At the r²SCAN+U level, the (10-17) surface of ilmenite-type CuVO3 (R-3) shows a γ$_{surf}$ of 0.6 J/m².

According to r2SCAN, the (170) facet of Sn$_{3}$Au$_{2}$Ba$_{3}$ (Cmcm, No. 63) (remark: perhaps lowered by a distortion) has a γ$_{surf}$ of 0.6 J/m².